{"formula": "BaSrScSbO6", "sg": "R3, #146", "xc": "HSE06 hybrid DFT", "calculated Eg (direct) [eV]": 5.598}
{"formula": "Sr3AsClBr2", "sg": "P4/mmm", "case": "-0.5% biaxial strain in the (001) plane", "xc": "HSE06 hybrid DFT", "ε⊥ (normal to the (001) plane) [%]": 0.129}
{"formula": "Sn3Ge3Pb2", "sg": "R3m, #160", "xc": "DFT (PBEsol)", "volume per atom [Å³ per atom]": 31.7}
{"formula": "VTaSi", "sg": "I4/mmm, #139", "xc": "PET-OMAD-S (machine-learned potential)", "E_f [eV atom⁻¹]": -0.26}